First-principles data

C$_{10}$H$_{10}$Br$_{6}$CuN$_{2}$ (space group P$\bar{1}$) by HSE06 hybrid DFT -> calculated VBM–CBM gap 2.18 eV
C$_{12}$H$_{12}$CuN$_{10}$O$_{6}$ (space group P$\bar{1}$) by HSE06 hybrid DFT -> calculated VBM–CBM gap 3.86 eV
AgCr$_{2}$PaO$_{8}$ (space group I$\bar{4}$m2) by HSE06 hybrid DFT -> calculated VBM–CBM gap 2.02 eV
C$_{7}$H$_{6}$ClNO$_{5}$ (space group P$\bar{1}$) by HSE06 hybrid DFT -> calculated VBM–CBM gap 3.19 eV
Ba$_{2}$EuV$_{2}$O$_{8}$ (space group R$\bar{3}$m) by r2SCAN meta-GGA -> calculated VBM–CBM gap 0.27 eV
Sr$_{3}$As$_{4}$S$_{9}$ (space group Pna2$_{1}$) by HSE06 hybrid DFT -> calculated VBM–CBM gap 2.12 eV
Mg$_{7}$TiH$_{16}$ (space group Fm$\bar{3}$m) by HSE06 hybrid DFT -> calculated VBM–CBM gap 0.00 eV
AlCrMoO$_{6}$ (space group P4$_{2}$nm) by HSE06 hybrid DFT -> calculated VBM–CBM gap 2.26 eV